{"formula": "Ba3Sc2W2O12", "sg": "Pn-3m", "xc": "DFT-r2SCAN", "bulk modulus [GPa]": 162}
{"formula": "Nb2N3 (niobium nitride)", "sg": "Fddd", "xc": "DFT-r2SCAN", "volume [Å³ per atom]": 12.1}